Calculated properties

- AlN (wurtzite), Gd content 33.3% of cation sites, (0001) epitaxial film, -3% biaxial strain, alloy modeled by one Al32Gd16N48 SQS: GGA-PBEsol (remark: not checked against measurements) static k value perpendicular to the c-axis at fixed strain 11.67, clamped static relative permittivity along the c axis 13.14
- wurtzite-type AlN with zinc substituted on 16.7% and titanium on 16.7% of the cation sites, (0001) epitaxial film, +3% biaxial strain, alloy modeled by one Al32Zn8Ti8N48 SQS: LDA (remark: not checked against measurements) static k value perpendicular to the c-axis at fixed strain 10.99, clamped static relative permittivity along the c axis 15.27